First-principles data

With HSE03, we obtain for the yttrium iron copper oxide YFe4Cu3O12 (space group Im-3) (parallel spins) a net magnetic moment of 0.2 μB/atom.
Calculations on MnTe (space group F-43m) (-1.5% biaxial strain in the (111) plane) with HSE06 yield a net magnetic moment of 2.5 μB/atom.
With HSE12, we obtain for the Mn-Co-Al compound MnCo2Al (space group Fm-3m) a net magnetic moment of 1.9 μB/atom. Experimentally, it has a saturation moment per atom of 1.01 μB (bulk).
With mTASK, we obtain for the calcium nickel vanadium oxide Ca3NiVO6 (space group R-3c) a net magnetic moment of 0.3 μB/atom.
With PBEsol, we obtain for the Fe-Pt-Pd-Ni compound Fe2Pt2PdNi2 (space group C2/m) (+1% [001] uniaxial strain) a net magnetic moment of 1.2 μB/atom.
With LDA, we obtain for the Cr-Al compound Cr3Al4 (space group I4/mmm) (-1.6% biaxial strain parallel to (001)) a net magnetic moment of 0.3 μB/atom.
With HSEsol, we obtain for EuMg2Ge2 (space group I4/mmm) a net magnetic moment of 1.4 μB/atom.
With rMGGAC, we obtain for Fe2WCSn (space group P4/mmm) a net magnetic moment of 0.8 μB/atom.